At the r2SCAN on r2SCAN+rVV10 geometries level, reacted NbCl5 (split into Cl2Nb (on Mo) and 3 × Cl (on Mo)) on clean Mo(110) surface (surface concentration Γ = 0.89 nm⁻²) (remark: other products may be lower) shows a work function with the adsorbate present of 4.25 eV.